At the TM level, ZrAg5 (space group P4/mmm) shows a DOS near E_F (about ±0.2 eV) of 0.503 states/eV per atom.

According to DFT (r2SCAN), Ru2Hf2C3 (space group C2/m) (+1.5% uniaxial strain along [001]) has a DOS near E_F (about ±0.2 eV) of 0.505 states/eV per atom, an E_strain of 2.524 meV atom⁻¹ and a σ_uniaxial (tensile > 0) of 4.265 GPa.

According to WC, Zr5Te4 (space group I4/m) has a DOS near E_F (about ±0.2 eV) of 0.631 states/eV per atom.

At the DFT-PBEsol level, Y3CoZn2 (space group P4/mmm) (remark: doubtful) shows a DOS near E_F (about ±0.2 eV) of 0.777 states/eV per atom.

According to r2SCAN+rVV10, Sn2Te3 (space group R-3m) (+1.2% biaxial strain in the (0001) plane) has a DOS near E_F (about ±0.2 eV) of 0.490 states/eV per atom and a direction-averaged in-plane stress σ_ip (positive for tension) of 0.682 GPa.

According to WC, La3HfN2 (space group I4/mmm) has a DOS near E_F (about ±0.2 eV) of 0.885 states/eV per atom.

At the r2SCAN+D3(BJ)-ATM level, Sc4Ir3 (space group R-3m) (+0.5% uniaxial strain along [11-20]) shows a DOS near E_F (about ±0.2 eV) of 0.583 states/eV per atom.

At the DFT (r2SCAN) level, NpCuSbO (space group P4/nmm) (+1.8% shear strain between [110] and [001]) shows a DOS near E_F (about ±0.2 eV) of 0.742 states/eV per atom, an electron spin polarization in an energy window around E_F of 74.34 % and a highest spin moment of any atom of 3.468 Bohr magnetons.

According to DFT-PBEsol, TiAu6Sn (space group C2/m) (+2.25% biaxial strain in the (001) plane, other dimensions held) has a DOS near E_F (about ±0.2 eV) of 0.508 states/eV per atom, an E_strain of 16.35 meV atom⁻¹ and a direction-averaged in-plane stress σ_ip (positive for tension) of 6.284 GPa.

At the HSE06+D3(BJ) level, Pt3Se4Te2 (space group Cm) (at 3 GPa) shows a DOS near E_F (about ±0.2 eV) of 0.199 states/eV per atom.

According to DFT (r2SCAN), Gd2Zn2Cu (space group C2/m) (remark: doubtful: it relaxed to a cell whose proportions differ from the given one's by over 8%) has a DOS near E_F (about ±0.2 eV) of 0.809 states/eV per atom, an electron spin polarization in an energy window around E_F of 14.22 %, a Hill shear modulus of 21.84 GPa, a Young's modulus E in the Hill approximation of 59.07 GPa, a highest spin moment of any atom of 7.506 Bohr magnetons and a ν_VRH of 0.352.

According to DFT-PBEsol, Mo2IrPt5 (space group Amm2) (-2% biaxial strain in the (001) plane) has a DOS near E_F (about ±0.2 eV) of 0.888 states/eV per atom, an E_strain of 20.58 meV atom⁻¹ and a direction-averaged in-plane stress σ_ip (positive for tension) of -11.18 GPa.

At the TM level, ZrFePb2O6 (space group Fm-3m) shows a DOS near E_F (about ±0.2 eV) of 0.387 states/eV per atom, an electron spin polarization in an energy window around E_F of -100 % and a highest spin moment of any atom of 1.592 Bohr magnetons.

At the HISS level, Ba2Au2Sn (space group C2/c) shows a DOS near E_F (about ±0.2 eV) of 0.164 states/eV per atom.

According to DFT (r2SCAN), NbVRu4Zn2 (space group P4/mmm) (+1% uniaxial strain along [110], other dimensions held) has a DOS near E_F (about ±0.2 eV) of 0.582 states/eV per atom, an E_strain of 1.766 meV atom⁻¹ and a σ_uniaxial (tensile > 0) of 3.950 GPa.

According to AM05, Y4AuZn (space group P4/mmm) (+2.4% biaxial strain in the (001) plane) has a DOS near E_F (about ±0.2 eV) of 1.448 states/eV per atom.